Simulation summary

Crystal; Case; Functional; Remark; Mo–Cl distance in the transition state, breaking bond [Å]; Modulus of the imaginary harmonic frequency of the transition structure on a rigid slab [cm-1]; net adsorbate charge at the transition state from Bader analysis [e]; ZPE correction to the forward barrier [eV]
Mo((CH3)3CN)2Cl2* → Mo((CH3)3CN)2Cl* + Cl* on Mo(110) with 11.4 O nm⁻² preadsorbed; A = 1.75 nm²; rev-vdW-DF2; "the layer has a lower arrangement that the search missed; the barrier may be too high, as the path starts above the reactants' lowest state; the layer rearranges into a higher form than its reference, and a lower one may exist"; 3.05; 55; -0.81; -0.03